Calculated properties

| compound | space group | system | method | δ(Eu) relative to EuF3 [mm/s] | Eu quadrupole interaction eQV_zz [mm/s] | principal component of the electric field gradient at the europium site [×10²¹ V/m²] | ηQ(Eu) |
|---|---|---|---|---|---|---|---|
| orthorhombic EuCuCmTe3 | Cmcm | 151Eu Mössbauer resonance | r2SCAN+rVV10 | -13.0 | -7.77 | -6.18 | 0.26 |